Formula	Case	Functional	Remark	Result
gas-phase reaction CoCp(CO)2 + Si(OH)(NH2)3 → Co(OSi(NH2)3)(CO)2 + CpH	second reactant: a molecular model of a silanol on nitride; surface modeled: silicon nitride	ωB97X-D3(BJ)	-	Co–C interatomic distance for the bond that reacts in the first reactant 2.06 Å; Mayer bond order of the reacting Co-C bond in the first reactant 2.08; Co Hirshfeld charge (first reactant) 0.00 e; length of the reacting H–O bond in the second reactant 0.96 Å; H–O Mayer bond order in the second reactant (reacting bond) 0.94
low-density non-crystalline InGaZnO<sub>4</sub> (mass density 4.75 g/cm³)	In atom (bonded to 5 O at 2.03 to 2.30 Å), defect-free quenched configuration #8	r²SCAN with semicore states	such values missed their lab check, which had only other elements; a learned potential made the glass	¹¹⁵In nuclear quadrupole coupling constant (C_Q) -191 MHz
AlH(CH<sub>3</sub>)<sub>2</sub>Cl* → AlH(CH<sub>3</sub>)Cl* + CH<sub>3</sub>* on Al/Ni-terminated NiAl(110)	-	rev-vdW-DF2	an earlier saddle may be higher	TS Al···C distance (bond cleavage) 2.83 Å; ν‡ (magnitude of the imaginary frequency, fixed slab) 85 cm⁻¹; q<sub>Bader</sub>(ads) at the TS -0.85 e; zero-point energy contribution to the forward activation barrier 0.00 eV
isolated slab with 3 metal-atom layers built from bulk ferroelectric Pca21 Hf<sub>0.5</sub>Zr<sub>0.5</sub>O<sub>2</sub> in the (111) orientation	P ∥ c, alternating Hf/Zr planes, unpassivated	one-shot HSE06 on r²SCAN+rVV10 orbitals and geometries	not checked against measurements; includes the effect of the field from its faces' net charge	surface excess energy per unit area relative to the parent crystal, averaged over both sides 1.237 J m⁻²; energy with respect to the bulk monoclinic (P21/c) phase 650.3 meV per cation
dissociation of adsorbed CH<sub>3</sub>N(CH)CH<sub>2</sub>CH<sub>2</sub>N(CH<sub>2</sub>)CH<sub>3</sub> into adsorbed CH<sub>3</sub>N(C)CH<sub>2</sub>CH<sub>2</sub>N(CH<sub>2</sub>)CH<sub>3</sub> and H on the Al/Co-terminated CoAl(110) surface	-	RPBE//rev-vdW-DF2	-	E<sub>TS</sub> − E<sub>IS</sub>, with the adsorbed reactant as initial state 0.12 eV
monoclinic hafnium(IV) oxide	H–Si defect pair (H<sub>i</sub>–Si<sub>Hf</sub>), charge 0, spin 1/2, about C1 symmetry, nucleus: H with 1 O at 1.00 Å, part of the defect, 1.9 Å from the atom with the most spin	PBEsol on HSE06 geometries	this charge is never the stable one	isotropic ¹H HFCC a<sub>iso</sub> 21.9 MHz; ¹H anisotropic hyperfine constant b (A∥ = a + 2b) 33.6 MHz; Voronoi spin population of the atom 0.219 electrons
bare Ir(111)	Ru atom (in C5H5Ru; bonded to 5 C, and to 3 Ir of the surface) of the adsorbed product of the step RuCp2 → Ru(C5H5)* + C5H5*, coverage 0.98 per nm²	RPBE ΔSCF on r²SCAN+rVV10 geometries	not checked against measurements; the product may have lower forms; less sure for a transition metal in a compound	core-level Ru 3d5/2 binding-energy shift (relative to Ru bonded to 10 C in gaseous RuCp2, after adding the adsorbate-free surface's work function) -0.61 eV
a-Al<sub>2</sub>O<sub>3</sub> (7.2 OH/nm²)	dichlorobis(cyclopentadienyl)hafnium adsorbed, supercell area 1.11 nm², p<sub>gas</sub> = 10 Pa	transition-state theory on ωB97M-V//r²SCAN+rVV10	not checked against measurements; one patch of a glass that a learned potential made; the slab has a lower form	base-10 logarithm of the equilibrium fractional coverage of the intact adsorbate at 250 °C, without reactions -0.9
Si (elemental silicon)	Cl–As defect pair (Cl<sub>i</sub>–As<sub>Si</sub>), Cs geometry, charge q = 0	RPBE at r²SCAN's lattice	-	Cl–Si bond length at the defect (64-site supercell, single k-point) 2.089 Å
the gas-phase ion-pair formation e⁻ + CHBr → CH⁺ + Br⁻ + e⁻	-	ωB97M-V//ωB97X-D3(BJ)	not checked against measurements; a ground state's spin is unsure	thermochemical threshold E<sub>th</sub>(0 K) 10.74 eV
bare Mo(110)	reaction MoCl5 → MoCl4* + Cl* at a full inhibitor layer of 1-hexene (bound by BuCHCH2 → C6H11* + ½ H2; 0.7 per nm²), 1.54 nm² cell, gas at 10 Pa	transition-state theory on r²SCAN+rVV10	not checked against measurements; an upper limit; with estimated vibrations	log10 of the reactive sticking coefficient at 400 °C 0.0
SiIN(CH<sub>3</sub>)<sub>2</sub>(a) → N(CH<sub>3</sub>)<sub>2</sub>(a) + SiI(a) at the Si-terminated TaSi<sub>2</sub>(10-12) surface	-	harmonic transition-state theory on optB88-vdW//rev-vdW-DF2	the same calculation in rev-vdW-DF2 missed its lab check on barriers	decadic logarithm of the forward rate coefficient in s⁻¹ at 200 °C 9.0; decadic logarithm of the forward rate coefficient in s⁻¹ at 300 °C 9.8; decadic logarithm of the forward rate coefficient in s⁻¹ at 400 °C 10.4; log10 of the site-normalized backward rate constant in s⁻¹ at unit coverages, 300 °C 7.9